ordered TiIn0.5Al0.5 (P4/mmm, no. 123), -1.6% (100) biaxial strain; HSE06; D(E) averaged from about 0.2 eV below to about 0.2 eV above E_F 0.541 states/eV per atom; mean Fermi speed 4.247 10⁵ m/s; strain-induced change in total energy 6.511 meV/atom; direction-averaged in-plane stress σ_ip (positive for tension) -3.977 GPa
MgBi (P63/mmc), on the lattice of LiBi; PBEsol (remark: doubtful); D(E) averaged from about 0.2 eV below to about 0.2 eV above E_F 0.410 states/eV per atom